First-principles data

ordered Sn0.375Ge0.4375Si0.1875 (No. 6), neutral point defect Si_i, pure-element reservoirs, 32-atom supercell
functional: MACE-MPA-0 (machine-learned potential)
E_form: 1.78 eV

Ta2Ni5 (No. 72), (110) face, film thickness 11.0 Å
functional: hybrid DFT (HSE06)
remark: doubtful: it includes the strain energy of another functional's geometry
surface energy σ: 2.38 J/m^2